Computed values

Mg<sub>2</sub>P<sub>2</sub>Pb in P-4m2, no. 115 by PET-MAD-S 1.6 (machine-learned potential) -> lowest optical phonon at the zone centre (negative if imaginary) 79.74 cm⁻¹
Pb<sub>3</sub>SeSnTe<sub>3</sub> in P4/mmm, no. 123 by SCAN -> shear modulus (Hill average) 27.41 GPa, Young's modulus (Hill average) 68.63 GPa, elastic constant C11 81.95 GPa, elastic constant C12 49.83 GPa, elastic constant C13 7.88 GPa, elastic constant C33 119.8 GPa